{"compound": "triclinic Mo3 S1 Te7 W1", "space_group": "P1", "system": "Bi on the Te site (site 7 of 7), 1 of 28 replaced", "method": "HSE06", "calculated widest gap near the Fermi level [eV]": 0.571, "calculated gap between filled and empty levels [eV]": 0.394, "net spin moment of the cell [μB]": 1, "largest spin moment on one atom [μB]": 0.546}
{"compound": "CuAlSnSe4", "space_group": "I-4", "system": "Bi substituting for Sn, 1 in 5", "method": "r2SCAN", "calculated widest gap near the Fermi level [eV]": 0.800, "calculated gap between filled and empty levels [eV]": 0.079, "measured": "undoped CuAlSnSe4 (tetragonal): band gap 1.9 eV"}
{"compound": "BeZnSeTe", "space_group": "R3m", "method": "B3PW91", "calculated widest gap near the Fermi level [eV]": 2.817, "calculated gap between filled and empty levels [eV]": 2.817}
{"compound": "cubic cobalt indate", "space_group": "Fd-3m", "system": "neutral missing Co atom, calculated in a cell of 28 atoms", "method": "r2SCAN+rVV10", "calculated widest gap near the Fermi level [eV]": 0.538, "calculated gap between filled and empty levels [eV]": 0.000}